formula	case	functional	remark	result
B(CH3)3 + Zn(C2H5)2 → B(CH2CH3)(CH3)2 + Zn(C2H5)(CH3) TS (ligand exchange, gas phase)	singlet channel, step 2 out of 2	ωB97X-D3(BJ)	-	Zn-C distance (bond that the reaction forms) 2.03 Å; Zn-C Mayer bond order (bond that the reaction forms) 0.79
gaseous ZnMe(NEtMe)⁺	doublet, cation of: (ethylmethylamido)(methyl)zinc	ωB97X-D3(BJ)	-	Zn-C distance (center to ligand) 1.913 Å; Zn-N distance 1.953 Å; C-Zn-N angle 178 degrees
gaseous Zn(tBu)⁺	singlet, cation of: (tert-butyl)zinc	ωB97X-D3(BJ)	-	Zn-C distance (center to ligand) 2.140 Å
gaseous ZnEt(OSiMe3)⁻	doublet, anion of: ethyl(trimethylsiloxo)zinc	ωB97X-D3(BJ)	the ion is at best metastable	Zn-C distance (center to ligand) 2.045 Å; Zn-O distance 1.931 Å; C-Zn-O angle 116 degrees
gaseous ZnMe(StBu)⁺	doublet, cation of: (tert-butanethiolato)(methyl)zinc	ωB97X-D3(BJ)	-	Zn-C distance (center to ligand) 1.920 Å; Zn-S distance 2.299 Å; C-Zn-S angle 179 degrees
gaseous ZnEt(SiMe3)⁺	doublet, cation of: ethyl(trimethylsilyl)zinc	ωB97X-D3(BJ)	-	Zn-C distance (center to ligand) 2.042 Å; Zn-Si distance 2.535 Å; C-Zn-Si angle 180 degrees
gaseous ZnMe(OPh)	-	PBE0-D3(BJ)	-	Zn-C distance (centre to ligand) 1.901 Å; Zn-O distance (centre to ligand) 1.783 Å; intrinsic atomic orbital charge on the central Zn 1.28 e; Bader charge on the central Zn 1.01 e